Crystal, Symmetry, System, Functional, Remark, Result, measured
KSnAs, R3m, -, MACE-MPA-0 (machine-learned potential), -, energy of formation -0.40 eV per atom, -
Ti₆InSi, P-6m2, -, HSE06, -, density of states within about 0.2 eV of the Fermi level 0.457 states/eV per atom, -
ordered Mg₀.₈Zn₀.₂Se, R3m, -, r2SCAN, -, lattice constant a 4.162 Å; lattice constant c 51.11 Å; density 3.622 g/cm³; mean distance to the nearest neighbour 2.535 Å, -
RaS₂, C2/c, -, optB86b-vdW, doubtful: it includes the strain energy of another functional's geometry, energy of formation -1.54 eV per atom, -
InFeVBr6, P312, -, r2SCAN, "not the ground state; doubtful: the run may have ended in a false, metastable or unconverged electronic or spin state", energy of formation -1.03 eV per atom, -
Ni₈Ga, I4/mmm, -, PBEsol, -, net moment 0.34 μB per atom, -
Nb₃Rh, Pm-3n, -, r2SCAN, -, lattice constant a 5.146 Å; density 9.300 g/cm³; mean distance to the nearest neighbour 2.649 Å; mean distance from Rh to its 12 nearest neighbours 2.877 Å, "a = 5.115 Å (A15, quenched from 1000 C, X-ray diffraction)"
Pb3Sn2S3Se2, R3m, at 2 GPa, revPBE0+SOC, -, theoretical smallest direct gap 0.891 eV, -
YPt₃Ge, P4mm, -, r2SCAN, -, energy of formation -0.99 eV per atom, -
RbRhS2, R-3m, -, HSE06, -, theoretical band gap 2.12 eV, -
NiPdAg2O4, P2/m, -, PBEsol, -, volume 12.4 Å³ per atom, -
Cs₂Li₄AsSb, Pmm2, -, PBEsol+D3(BJ)+SOC, -, elastic Debye temperature 200.3 K, -
Ta₂Si, I4/mcm, +1.2% biaxial strain in the (110) plane, r2SCAN, -, volume 16.3 Å³ per atom, -
Ti₃Ru, Immm, "+2% biaxial strain in the (001) plane, other dimensions held", PET-MAD-S 1.6 (machine-learned potential), -, lowest optical phonon at the zone centre (negative if imaginary) 170.5 cm⁻¹, -
fluorite-type ErH₂, -, "+2% biaxial strain in the (110) plane, other dimensions held", PBEsol, -, net moment 0.81 μB per atom, -
NaCuS, P-6m2, -, PBEsol, -, energy of formation -0.67 eV per atom, -